Computed values

We ran HSE06 on BeNF7 (R3m) and found that its computed E_g^dir is 5.69 eV.
When Co₂RbP₂ (#139) is calculated with r²SCAN+rVV10, the magnetic moment per atom is 0.00 μB per atom.
We ran r²SCAN+rVV10 on ZrPtSe₄ (#164) and found that its frequency of the lowest Γ-point optical mode is 27 1/cm and its highest phonon frequency at Γ with the non-analytical term correction is 271 1/cm.
When HgHCO₃ (#14) is calculated with HSE06+D3, the formation energy per atom is -1.04 eV per atom.
When WHg₂O₄ (#15) is calculated with r2SCAN, the mass per unit volume is 9.39 g/cm3, the signed distance to the hull of all other phases (positive above) is -29 meV/atom and the atomization energy per atom is 4.39 eV per atom.
We ran r2SCAN on Pd₄Mn₂As (#139) and found that its mean atomic volume is 15.6 Å^3/atom.
We ran r2SCAN on Pt₃Ca₂ (#71) and found that its ρ(300 K) for 8 nm × 8 nm wire from r2SCAN is 20.6 μΩ·cm.
When RbAuF4 (I4/mcm) is calculated with r2SCAN, the mass per unit volume is 5.23 g/cm3, the signed distance to the hull of all other phases (positive above) is -100 meV/atom and the atomization energy per atom is 3.24 eV per atom. Experimentally, it has a density of 5.25 g/cm³ (KBrF4 type, powder, X-ray density).
When AlGaCl₄ (#52) (start: r²SCAN) is calculated with G0W0 from r²SCAN, the minimum direct gap from r²SCAN-based G₀W₀ is 7.08 eV and the ΔE_g (direct minus fundamental, G0W0 from r²SCAN) is 0.15 eV.
When ZnP₅S₃ (#2) is calculated with r²SCAN+rVV10, the mass per unit volume is 2.84 g/cm3, the signed distance to the hull of all other phases (positive above) is 27 meV/atom and the atomization energy per atom is 3.45 eV per atom.
When CdRbAs (#129) is calculated with r²SCAN+rVV10, the mass per unit volume is 5.24 g/cm3, the signed distance to the hull of all other phases (positive above) is -97 meV/atom and the atomization energy per atom is 2.28 eV per atom.
We ran the Wannier-Mott model (on r²SCAN's masses and permittivity) on perovskite-type NbRbO₃ (#38) and found that its exciton Bohr radius (Wannier-Mott model) is 4.1 angstrom and its exciton binding energy in the hydrogenic Wannier model is 0.398 eV.